| Crystal | Space group | System | Functional | Net spin moment of the cell [μB] | Largest spin moment on one atom [μB] |
|---|---|---|---|---|---|
| Cs6Na3Ir3O2Cl16 | P1, No. 1 | close dopant pair | optPBE-vdW | 2.001 | 0.889 |